At the r2SCAN+U level, copper chromate (CuCrO4) (P-1) (remark: without scattering by spins) shows a lattice thermal conductivity along a at 300 K by the Boltzmann equation in r2SCAN+U of 3.86 W/(m K), a lattice thermal conductivity along b at 300 K by the Boltzmann equation in r2SCAN+U of 4.06 W/(m K), a lattice thermal conductivity along c at 300 K by the Boltzmann equation in r2SCAN+U of 3.20 W/(m K), a lattice thermal conductivity in its best direction at 300 K by the Boltzmann equation in r2SCAN+U of 6.77 W/(m K) and a mean lattice thermal conductivity with one isotope of each element at 300 K by the Boltzmann equation in r2SCAN+U of 4.51 W/(m K). According to DFT-r2SCAN, C1 Ge3 V5 (P6_3/mcm) has a shear modulus of 108 GPa and a Young's modulus of 258 GPa. At the r2SCAN+U level, O7 W2 Y2 (I4_1/a) shows a lowest optical vibration of 75 cm⁻¹. At the DFT-r2SCAN level, B2 Cs1 O6 Ta1 (Pmn2_1) shows an energy of formation of -2.79 eV/atom. According to DFT-r2SCAN, Au1 Bi1 Pd4 (C2/m) has an energy of formation of -0.18 eV/atom. According to a photodiode's simulation (drift-diffusion, with HSE06's gap and AMSET on r2SCAN's bands), B4 Ba5 F2 O10 (C2/c) (remark: for evenly absorbed light, since the calculation absorbs none) has a photodiode bandwidth of 0.99 GHz and a saturation current density of 1195.8 A/cm². At the r2SCAN+rVV10 level, As2 Pt1 Rb2 (Cmcm) shows a shear modulus of 12 GPa and a Young's modulus of 31 GPa. At the DFT-r2SCAN level, Dy2Y2Ir3 (R-3m) (remark: 4f moments left out) shows a net moment of 0.00 μB/atom. According to DFT-r2SCAN, the (01-13) surface of TiTaN (P3m1) has a surface energy of 2.99 J/m2. At the DFT-r2SCAN level, Ga2 Ni3 Sr1 (P6/mmm) shows a volume of 15.6 Å³/atom. At the r2SCAN+rVV10 level, Be1 Cl3 Cs1 (01-12) (R3m) (remark: may be polar) shows a surface energy of 0.31 J/m2. According to HSE06, on the structure from r2SCAN+U, Ca2 O8 V3 (C2/m) has an electronic permittivity in HSE06 of 4.33. According to G0W0 with spin-orbit coupling, silver metasilicate (Ag2SiO3) (P2_12_12_1) has a calculated band gap of 2.34 eV. According to Boltzmann equation in r2SCAN, Ca1 O3 (Aea2) has a share of the lattice thermal conductivity that is tunnelling between modes at 300 K by the Boltzmann equation in r2SCAN of 13.38 %, a ratio of the best direction's lattice thermal conductivity to the worst's at 300 K by the Boltzmann equation in r2SCAN of 1.14, a lattice thermal conductivity in r2SCAN at 300 K in the worst direction of 2.76 W/(m K), a mean width of the phonons, as a share of their frequency, at 300 K by the Boltzmann equation in r2SCAN of 5.71 % and a mean lattice thermal conductivity at 300 K by the Boltzmann equation in r2SCAN of 3.00 W/(m K). At the DFT-r2SCAN level, Ca2 Ni1 Rh1 Sn2 (Pmc2_1) shows a volume of 21.3 Å³/atom. At the r2SCAN+rVV10 level, Sr2CeO4 (Pbam) shows a volume of 16.1 Å³/atom. According to DFT-HSE06, Cd2 S1 Se2 Zn1 (Imm2) has a calculated least direct gap of 1.74 eV, a density of 5.17 g/cm³ and an energy above competing phases of 37 meV/atom. At the DFT-r2SCAN level, Cu1 Nd1 Rh1 (001) (Imma) shows a surface energy of 1.28 J/m2. At the r2SCAN+rVV10 level, Ho1 In1 Mg1 (P-62m) shows a bulk modulus of 62 GPa. According to DFT-r2SCAN, tetragonal sodium tantalum oxide has a net moment of 0.00 μB/atom. At the rev-vdW-DF2 level, NbSe5 (Cmcm) shows a net moment of 0.00 μB/atom. At the Eliashberg theory (on r2SCAN's linear response, with PBEsol's spin-orbit correction) level, MgHf3N4 (R-3m) (spin-orbit: if heavy) shows a superconducting temperature by isotropic Eliashberg theory in r2SCAN, with any correction for spin-orbit coupling of 10.6 K, a superconducting temperature by anisotropic Eliashberg theory in r2SCAN, with any correction for spin-orbit coupling of 11.5 K, an electron-phonon coupling λ of 0.88, a logarithmic mean energy of the phonons that couple of 21.7 meV, a Sommerfeld coefficient γ in r2SCAN, with any correction for spin-orbit coupling of 7.33 mJ/(mol K²) and a London penetration depth without defects in r2SCAN, with any correction for spin-orbit coupling of 54 nm. According to HSE06+D3, Cs1 S2 Sb1 (P2_1/c) has an energy of formation of -0.85 eV/atom. According to HSE06, intrinsic part, bands filled at 300 K, Ir1 Te2 Th3 (C2/m) has a spin Hall conductivity in HSE06 of -239 ħ/e S/cm and a spin Hall conductivity in HSE06 with the spin along its own flow of 276 ħ/e S/cm. At the DFT-HSE06 level, Se4 Sn1 Tb2 (P2/m) shows an electronic permittivity of 7.76, a lowest optical vibration at Γ of 40 cm⁻¹ and a highest vibration at Γ, with the longitudinal shift of 207 cm⁻¹. At the r2SCAN+U level, monoclinic Gd2MoO6 shows a strongest infrared line of 706 cm⁻¹, a strength of the strongest infrared line of 1271 km/mol per formula unit, a strength per volume of all the infrared lines of 73.38 km/mol per Å³, a share of the strongest infrared line in the strength of all of 15 % and a highest vibration at Γ, without the longitudinal shift of 867 cm⁻¹. According to r2SCAN with the gap of HSE06, with independent particles, Ca3 O7 Ti2 (Cmcm) has a film's extinction coefficient k at 193 nm of 1.24 and a film's refractive index n at 193 nm of 1.89. According to DFT-HSE06, Mg3 Mn1 Te4 (P-3m1) has a calculated band gap of 1.52 eV. At the DFT-r2SCAN level, Y2GeO5 (C2/c) shows a shear modulus of 53 GPa and a Young's modulus of 131 GPa. At the r2SCAN with the gap of HSE06, with independent particles level, O12 Ti3 W2 (Pbcn) shows a film's extinction coefficient k at 193 nm of 1.46 and a film's refractive index n at 193 nm of 1.88. At the DFT-HSE06 level, half-Heusler NbRuSb (F-43m) shows a calculated least direct gap of 2.32 eV, a calculated band gap with spin-orbit coupling of 0.99 eV, a density of 9.13 g/cm³ and an energy above competing phases of -222 meV/atom. According to DFT-r2SCAN, Fe7 Pd6 (Pbam) has a volume of 13.5 Å³/atom.